Calculated properties

CuPt-ordered GaAlAs2 (R3m), +0.75% biaxial strain in the (0001) plane by evGW0@r2SCAN → theoretical smallest valence-to-conduction band gap at the same k-point 1.821 eV
monoclinic Na$_2$HgSiS$_3$Te (Cm) by hybrid DFT (HSE06) → density 4.024 g/cc, average nearest-neighbor distance ⟨d$_{NN}$⟩ 2.391 angstrom, unit-cell edge length a 8.083 angstrom, lattice constant b 7.890 angstrom, length of lattice vector c 7.035 angstrom, lattice angle β of the conventional cell 113.5 °
Al3GaTe4 (Pm-3m) by hybrid DFT (HSE06) → cell volume per atom 25 Å^3/atom
trigonal In$_6$N$_3$PAs$_2$ (P31m) by SG4 → DOS within ~0.4 eV of E$_F$ 0.157 states/eV per atom
CsScS2 (P63/mmc) by DFT (LDA) (remark: without LO-TO splitting) → highest phonon wavenumber at q = 0 (without LO–TO splitting) 363 cm^-1
hexagonal NaTlSe$_2$ (P$\bar{6}$m2) by WC → bulk modulus B 30 GPa
trigonal V$_2$Fe (P$\bar{3}$m1), pressurized to 5 GPa by MACE-MPA-0 (machine-learned potential) → lowest optical phonon frequency at Γ (imaginary shown as negative) 196.6 cm^-1
rhombohedral CdCrF$_6$ (R$\bar{3}$), using the ZnCrF$_6$ cell parameters by vdW-DF-cx → net spin moment 0.2 μB/atom